Calculated properties

- Au2TeS3 [Cc]: PET-OMAD-S (machine-learned potential) formation energy 0.07 eV/atom
- BaPb2F6 [Immm]: HISS+SOC computed smallest direct gap 6.489 eV